DFT results

When CGe<sub>12</sub>Si<sub>3</sub> (space group P3m1, No. 156) is calculated with DFT (PBEsol), the lowest q = 0 optical phonon frequency ν<sub>opt</sub> (minus sign if imaginary) is 35.15 cm^-1.
We ran PBE0-1/3 on GeB<sub>2</sub>ZrS<sub>3</sub>O<sub>3</sub> (space group P1, No. 1) and found that its lowest q = 0 optical phonon frequency ν<sub>opt</sub> (minus sign if imaginary) is 69.19 cm^-1.
When Ta<sub>2</sub>MoN<sub>3</sub> (space group R32, No. 155) (+2% uniaxial strain along [0001]) is calculated with PET-MAD-S 1.6 (machine-learned potential), the lowest q = 0 optical phonon frequency ν<sub>opt</sub> (minus sign if imaginary) is 173.4 cm^-1.
We ran HSE06+D3 on AlBr<sub>2</sub>I (space group P-1, No. 2) (at 6 GPa) and found that its lowest q = 0 optical phonon frequency ν<sub>opt</sub> (minus sign if imaginary) is 59.95 cm^-1.
We ran HSE06 hybrid DFT on RbNa<sub>2</sub>P (space group Pmmn, No. 59) (on the lattice of CsNa2P) and found that its lowest q = 0 optical phonon frequency ν<sub>opt</sub> (minus sign if imaginary) is 45.31 cm^-1.
When Ti<sub>2</sub>Ru<sub>3</sub>IrAl<sub>2</sub> (space group I-4m2, No. 119) is calculated with PET-MAD-S 1.6 (machine-learned potential), the lowest q = 0 optical phonon frequency ν<sub>opt</sub> (minus sign if imaginary) is 133.9 cm^-1.
We ran DFT (PBEsol) on AgIn2BiS2 (space group I-4m2) (remark: metallic, and in good metals electrons carry most of the heat; the lattice part leaves out scattering by electrons, so may be too high) and found that its lowest q = 0 optical phonon frequency ν<sub>opt</sub> (minus sign if imaginary) is 21.41 cm^-1, its κ<sub>l</sub>,avg (300 K) is 0.682 W/m·K, its κ<sub>L</sub> (⊥ c, 300 K) is 0.873 W/m·K and its isotropic average of the lattice thermal conductivity tensor at 300 K in the absence of isotopic disorder is 0.683 W/m·K.
When ordered AlP<sub>0.5</sub>As<sub>0.25</sub>Sb<sub>0.25</sub> (space group P-4m2, No. 115) is calculated with GFN1-xTB (tight binding), the lowest q = 0 optical phonon frequency ν<sub>opt</sub> (minus sign if imaginary) is 18.44 cm^-1.